CoCN₂ (space group P6₃/mmc), neutral C vacancy, 32-atom cell, from the pure elements by PBEsol → E_f 0.52 eV
L12 Pt₃Ti, Co substituting for Pt, 1 in 24 by r2SCAN → unit-cell edge length a 3.907 Å, mean distance between the dopant and its 12 nearest neighbours 2.711 Å, relative change in mean atomic volume -1.032 %